LaO₂ (0 1 0) [C2/m], 6.1 Å film / r2SCAN / E_surf 1.1 J m-2
Mg₂SSe (0 1 0) [Pmmn], 16.0 Å film / LDA (remark: doubtful: it includes the strain energy of another functional's geometry) / E_surf 0.6 J m-2
V₃W (1 1 0) [Fm-3m], 10.6 Å film / HISS (remark: doubtful: it includes the strain energy of another functional's geometry) / E_surf 3.1 J m-2
TiRh₂ (0 1 0) [Pnma], 8.2 Å film / PBEsol / E_surf 2.5 J m-2
NiCu₄Al₂ (11-20) [R3m], 4.0 Å film / MACE-MPA-0 (machine-learned potential) / E_surf 1.4 J m-2
MgAgZn₂ (1 0 0) [I-4m2], 4.1 Å film / r²SCAN+D3(BJ) / E_surf 1.1 J m-2
RuNi4Al5 [P4/mmm], (101) surface, 11.4 Å film / HSE06 (remark: doubtful: it includes the strain energy of another functional's geometry) / E_surf 2.6 J m-2
YCuBi2 [P4/nmm], (101) surface, 8.1 Å film / mBEEF (remark: doubtful: it includes the strain energy of another functional's geometry) / E_surf 0.6 J m-2